Calculated properties

Tungsten on the gallium site in beta-gallium oxide (charge +2, spin 1/2, on the Ga site with 6 O at a mean 2.00 Å, about Cs symmetry, nucleus: Ga with 6 O at 1.90 to 2.12 Å, 3.14 Å from the atom with the most spin, mean of 2 alike) was studied in DD-PBE0 on HSE06 geometries (remark: the isotropic part lacks core polarization), where its A_iso(⁶⁹Ga) equals 187 MHz and its ⁶⁹Ga anisotropic hyperfine parameter b (A∥ = a + 2b) equals 3.83 MHz.
Within DFT-HSE06, iron on the gallium site in wurtzite gallium nitride (charge -1, spin 2, about Cs symmetry, nucleus: Ga with 4 N at 1.90 to 1.97 Å, 3.18 Å from the atom with the most spin) (remark: the isotropic part lacks core polarization) is found to have an A_iso(⁶⁹Ga) of 8.37 MHz and a ⁶⁹Ga anisotropic hyperfine parameter b (A∥ = a + 2b) of 0.71 MHz.
Within PBEsol on HSE06 geometries, technetium on the gallium site in monoclinic IGZO (P2/m, no. 10) (Ga and Zn ordered in rows, charge +3, spin 1/2, about Cs symmetry, nucleus: Ga with 5 O at 1.84 to 2.09 Å, 3.44 Å from the atom with the most spin, mean of 2 alike) (remark: the isotropic part lacks core polarization) is found to have an A_iso(⁶⁹Ga) of 12.0 MHz and a ⁶⁹Ga anisotropic hyperfine parameter b (A∥ = a + 2b) of 0.64 MHz.